Calculated properties

When an isolated sheet of Sn5GeS6 is calculated with WC (remark: doubtful: it includes the strain energy of another functional's geometry), the formation energy from the elements is -0.37 eV per atom.

When the Hf-Ti-Mo-Ir compound HfTi3MoIr3 [C2/c] is calculated with DFT-PBEsol, the formation energy from the elements is -0.78 eV per atom.

When an isolated sheet of SnZrS3Se [Pmn21] (1 layer) is calculated with r²SCAN+D3(BJ), the formation energy from the elements is -1.05 eV per atom.

When Fe3Co4PdB8 [P1] is calculated with DFT-PBEsol, the formation energy from the elements is -0.37 eV per atom.